Computed values

We ran one-shot HSE06 on r2SCAN+rVV10 orbitals and geometries on a free-standing (010) film of 6 cation layers cut from polar orthorhombic (Pca21) ZrO2 (polar axis c, at -3% biaxial strain, bare) (remark: not checked against measurements) and found that its surface energy (mean of both faces, relative to the equally strained crystal) is 1.74 J m-2, its relative energy (unstrained monoclinic P21/c bulk taken as zero) is 593.2 meV per cation and its relative energy of the identically strained bulk counterpart (unstrained monoclinic P21/c bulk taken as zero) is 137.3 meV per cation. When an isolated neutral Ti–As atom pair (lowest-energy spin-unrestricted solution found) is calculated with scalar-relativistic r2SCAN, the spin-squared expectation value ⟨S²⟩ at 1.2 Å is 3.76, the spin-squared expectation value ⟨S²⟩ at 1.3 Å is 3.76, the spin-squared expectation value ⟨S²⟩ at 1.4 Å is 3.76, the spin-squared expectation value ⟨S²⟩ at 1.5 Å is 3.76, the spin-squared expectation value ⟨S²⟩ at 1.6 Å is 3.77 and the spin-squared expectation value ⟨S²⟩ at 1.8 Å is 0.77. We ran scalar-relativistic r2SCAN on an isolated neutral Cl–Sn atom pair (in the lowest electronic state located) and found that its energy of the second-lowest electron configuration found relative to the lowest at r = 0.45 Å is 0.83 eV, its energy of the second-lowest electron configuration found relative to the lowest at r = 0.5 Å is 0.47 eV and its energy of the second-lowest electron configuration found relative to the lowest at r = 0.6 Å is 0.63 eV. We ran r2SCAN meta-GGA on a nearest-neighbor Ge_Si–C_Si pair in β-N₄Si₃ (q = 0, point group Cs) and found that its average distance between the defect C atom and 4 neighboring N atoms is 1.533 Å and its net μ_spin is 0 μ_B.